DFT results

* gaseous AuMe(SMe2): PBE0-D3(BJ) Au-C distance (centre to ligand) 2.032 Å, Au-S distance (centre to ligand) 2.339 Å, intrinsic atomic orbital charge on the central Au 0.19 e, Bader charge on the central Au 0.01 e
* gaseous Au(CO), name: carbonylgold: ωB97X-D3(BJ) Au-C distance 2.064 Å
* gaseous AuMe(PH3)⁺, doublet, cation of: methyl(phosphine)gold: ωB97X-D3(BJ) Au-C distance 2.211 Å, Au-P distance 2.300 Å, C-Au-P angle 180 degrees
* gaseous AuMe(NH3)⁺, doublet, cation of: ammine(methyl)gold: ωB97X-D3(BJ) Au-C distance 2.069 Å, Au-N distance 2.172 Å, C-Au-N angle 180 degrees